First-principles data

| Formula | Symmetry | Case | Theory | Result |
|---|---|---|---|---|
| Ir₅CoAl₄ | P4/mmm | (110) surface, 6.3 Å thin film | DFT (PBEsol) | surface formation energy 2.31 J/m^2 |
| PbZrO₃ | Imma | Zr-site Nb, 1 of 6 replaced | hybrid DFT (HSE06) | substitution energy 3.17 eV |
| Bi₃Sb₂S | C2/m | - | DFT (r2SCAN) | Debye temperature ΘD from the average sound velocity 151.1 K |
| MgGeAs2 | I-42d | - | GW (G0W0 from r2SCAN) | calculated max. energy gap near EF 1.704 eV; calculated energy separation between the highest filled and lowest empty states 1.704 eV |
| Mg₃Y₄Sn | R-3m | - | DFT (r2SCAN) | a-axis lattice constant 5.335 Å; unit-cell parameter c 26.16 Å |
| Ru₂Al₃ | I4/mmm | Ru-site Li, 25% Li-doped | DFT (r2SCAN) | electronic DOS in a window of about ±0.4 eV centered on the Fermi energy 0.327 states/eV per atom |
| VMo₄Si₁₀ | I4/mmm | - | DFT (PBEsol) | formation energy -0.59 eV per atom |
| Cs₂TlAs | P2₁/m | (010) surface, 7.5 Å thin film | HSE12s | electron affinity χ 1.75 eV |